At the r²SCAN on HSE06 geometries level, Cl on O's site next to a vacancy of O in monoclinic ZrO2 [P21/c] (charge 0, spin 1/2, on the O site with 3 Zr at a mean 2.09 Å and the O site with 3 Zr at a mean 2.09 Å, about C1 symmetry, nucleus: Zr with 7 O at 2.07 to 2.27 Å, 3.09 Å from the atom with the most spin) (remark: not checked against measurements) shows a ⁹¹Zr nuclear quadrupole coupling constant (NQCC) of -9.81 MHz.